Within hybrid DFT (HSE06), Ag₂HgSnS₃Se [Cm, monoclinic] (uniaxial strain ε = +1% along [010]) is found to have a computed direct band gap of 0.861 eV, a strain energy of 0.347 meV atom⁻¹ and a uniaxial normal stress (compression negative) of 0.482 GPa.